First-principles data

[PBEsol0] HfZr₃O₈ [P4̄m2, #115], +1.6% biaxial strain in the (001) plane: calculated lowest direct band-gap energy E_dir = 6.284 eV
[LDA] Pb₃Ge₂Se₅ [R3̄m, #166]: E_form = -0.38 eV per atom
[GGA-PBE] AuLiTe₄ [P2/c, #13]: cell volume per atom = 29.9 A^3/atom
[GGA-PBEsol] InAgCu₂ [P3̄m1, #164]: bulk modulus B = 106 GPa